First-principles data

We ran PET-OMat-S (machine-learned potential) on the (110) surface of MgRuCoSi (space group F-43m) (10.3 Å film) and found that its specific surface energy is 1.52 J/m^2. When the (010) surface of CaLaAgTe₃ (space group #11) (film thickness 8.7 Å) is calculated with HSE12s (remark: doubtful: it includes the strain energy of another functional's geometry), the specific surface energy is 0.67 J/m^2. When the (010) surface of RbO₃ (space group #14) (film thickness 8.5 Å) is calculated with PBEsol, the specific surface energy is 0.13 J/m^2. When the (11-20) surface of BaAuSn (space group #187) (film thickness 4.9 Å) is calculated with SG4 (remark: doubtful: it includes the strain energy of another functional's geometry), the specific surface energy is 0.69 J/m^2. We ran vdW-DF-cx on the (100) surface of δ-PtBi₂ (film thickness 11.2 Å) (remark: doubtful: it includes the strain energy of another functional's geometry) and found that its specific surface energy is 1.26 J/m^2. When the (001) surface of CrB-type SrGe (film thickness 14.5 Å) is calculated with HSE06 (remark: doubtful: it includes the strain energy of another functional's geometry), the specific surface energy is 0.57 J/m^2. When the (100) surface of Nb2RhCo2 (space group P4/mbm) (13.5 Å film) is calculated with r²SCAN, the specific surface energy is 2.87 J/m^2. We ran r²SCAN on the (100) surface of LaAuAgGe2 (space group I-4m2) (6.5 Å film) and found that its specific surface energy is 1.19 J/m^2. We ran SevenNet-l3i5 (machine-learned potential) on the (11-20) surface of CaPtP (space group #187) (film thickness 22.1 Å) and found that its specific surface energy is 0.88 J/m^2. When the (100) surface of Zr₂Ge (space group #129) (film thickness 9.8 Å) is calculated with PET-MAD-S 1.6 (machine-learned potential), the specific surface energy is 1.79 J/m^2. When the (100) surface of Pd2SeS3 (space group P21) (11.5 Å film) is calculated with MS-PBEl (remark: doubtful: it includes the strain energy of another functional's geometry), the specific surface energy is 0.50 J/m^2. We ran SG4 on the (010) surface of Zr₂NiS₄ (space group #8) (film thickness 9.1 Å) (remark: doubtful: it includes the strain energy of another functional's geometry) and found that its specific surface energy is 1.00 J/m^2. When the (100) surface of FrAgF₅ (space group #12) (film thickness 4.4 Å) is calculated with r²SCAN, the specific surface energy is 0.10 J/m^2. When the (10-11) surface of V₂Pd₂C (space group #166) (film thickness 9.8 Å) is calculated with PET-MAD-S 1.6 (machine-learned potential), the specific surface energy is 2.03 J/m^2. We ran vdW-DF3-opt2 on the (10-10) surface of PbAl₂ZrO₆ (space group #164) (film thickness 11.9 Å) (remark: doubtful: it includes the strain energy of another functional's geometry) and found that its specific surface energy is -0.06 J/m^2. We ran HSE06 on the (010) surface of Ag₂PdF₄ (space group #14) (film thickness 4.4 Å) (remark: doubtful: it includes the strain energy of another functional's geometry) and found that its specific surface energy is 0.26 J/m^2.